According to DFT-r2SCAN, the magnesium manganese scandium sulfide MgMnSc4S8 (R3m) has a ⟨μ_spin(Mn)⟩ including induced moments of 5 μ_B.

According to DFT-r2SCAN, the magnesium cobalt vanadium oxide Mg14CoVO16 (P4/mmm) has a ⟨μ_spin(Co)⟩ including induced moments of 2.91 μ_B and a ⟨μ_spin(V)⟩ including induced moments of 2.93 μ_B.

According to r2SCAN+U, MnSbO4 (Pbcn) has a ⟨μ_spin(Mn)⟩ including induced moments of 4 μ_B.

According to DFT-r2SCAN, intermetallic TaNiIr2 (P4/mmm) has a ⟨μ_spin(Ni)⟩ including induced moments of 0.70 μ_B.

At the DFT-r2SCAN level, NiRh4 (Immm) shows a ⟨μ_spin(Ni)⟩ including induced moments of 0.99 μ_B.

According to DFT-r2SCAN, intermetallic La4Sn2Bi (I-42d) has a ⟨μ_spin(La)⟩ including induced moments of 0.20 μ_B.

At the r2SCAN+U level, Cu2NiSiO5 (C2/m) shows a ⟨μ_spin(Ni)⟩ including induced moments of 2 μ_B.

According to r2SCAN+U, Na2MnP5O15 (P21/m) has a ⟨μ_spin(Mn)⟩ including induced moments of 4 μ_B.

According to DFT-r2SCAN, the lithium cerium nickel oxide Li2CeNiO4 (I-4m2) has a ⟨μ_spin(Ni)⟩ including induced moments of 1.86 μ_B.

At the DFT-r2SCAN level, Hf4Co2In4Sn (P2/m) shows a ⟨μ_spin(Co)⟩ including induced moments of 0.75 μ_B.

At the DFT-r2SCAN level, intermetallic RhCu2 (P-3m1) shows a ⟨μ_spin(Rh)⟩ including induced moments of 0.39 μ_B.

At the DFT-r2SCAN level, the copper manganese iron oxide CuMnFe4O8 (F-43m) shows a ⟨μ_spin(Mn)⟩ including induced moments of 4.68 μ_B and a ⟨μ_spin(Fe)⟩ including induced moments of 4.66 μ_B.